DFT results

compound, space group, functional, result, expt.
Zn2Ni2Ge, No. 164, r2SCAN meta-GGA, density 7.92 g/cc; E_compound − E_competing phases 17 meV atom⁻¹; cohesion energy 3.45 eV/atom; density of states at the Fermi energy 0.41 per eV per atom, -
NiAs-type MgSe, P63/mmc, r2SCAN meta-GGA, density 4.17 g/cc; E_compound − E_competing phases 22 meV atom⁻¹, "MgSe (rock salt, Fm-3m): density = 4.2 g/cm³"
Al14Tl3Mn12, No. 123, r2SCAN meta-GGA, density 5.89 g/cc; E_compound − E_competing phases 49 meV atom⁻¹; cohesion energy 3.52 eV/atom; density of states at the Fermi energy 0.39 per eV per atom, -
Rh4ThAc3, No. 25, r2SCAN meta-GGA, density 10.94 g/cc; E_compound − E_competing phases 47 meV atom⁻¹; cohesion energy 5.54 eV/atom; density of states at the Fermi energy 0.39 per eV per atom, -
Zn15Ni13Co2O32H2, No. 8, r2SCAN+U, density 6.57 g/cc; density of states at the Fermi energy 0.08 per eV per atom, -
V5BaTl3O15, No. 2, r2SCAN+rVV10, density 5.24 g/cc; E_compound − E_competing phases 29 meV atom⁻¹; cohesion energy 5.57 eV/atom, -
Ti2NiO5, No. 63, r2SCAN+U, density 4.29 g/cc; E_compound − E_competing phases 34 meV atom⁻¹, -
InPt4, No. 83, r2SCAN meta-GGA, density 18.57 g/cc; E_compound − E_competing phases 17 meV atom⁻¹; cohesion energy 5.35 eV/atom; density of states at the Fermi energy 0.96 per eV per atom, -
Th2GeC, No. 166, r2SCAN+rVV10, density 9.81 g/cc; E_compound − E_competing phases 105 meV atom⁻¹; cohesion energy 6.68 eV/atom; density of states at the Fermi energy 0.37 per eV per atom, -
Ti4SiC2, No. 63, r2SCAN meta-GGA, density 4.55 g/cc; E_compound − E_competing phases 47 meV atom⁻¹; cohesion energy 6.40 eV/atom; density of states at the Fermi energy 0.43 per eV per atom, -
NaCu3S2, I-42d, r2SCAN+rVV10, density 4.61 g/cc; E_compound − E_competing phases 50 meV atom⁻¹; cohesion energy 3.77 eV/atom, -
CaPtGe2Te6, R-3m, r2SCAN meta-GGA, density 6.79 g/cc; E_compound − E_competing phases 112 meV atom⁻¹; cohesion energy 3.35 eV/atom; density of states at the Fermi energy 0.43 per eV per atom, -
IrSbTe, No. 198, r2SCAN+rVV10, density 11.06 g/cc; E_compound − E_competing phases -100 meV atom⁻¹; cohesion energy 4.78 eV/atom, "density = 11.2 g/cm³ (pyrite type, 298 K, ordered, X-ray density)"
Sc2AsTe, No. 166, r2SCAN meta-GGA, density 5.29 g/cc; E_compound − E_competing phases 38 meV atom⁻¹; cohesion energy 4.81 eV/atom; density of states at the Fermi energy 0.47 per eV per atom, -
V4CoLiO8, No. 216, r2SCAN meta-GGA, density 4.65 g/cc; E_compound − E_competing phases 9 meV atom⁻¹; cohesion energy 5.85 eV/atom; density of states at the Fermi energy 0.35 per eV per atom, -
HgGe7V16O48, No. 2, r2SCAN+U, density 5.07 g/cc; E_compound − E_competing phases 73 meV atom⁻¹, -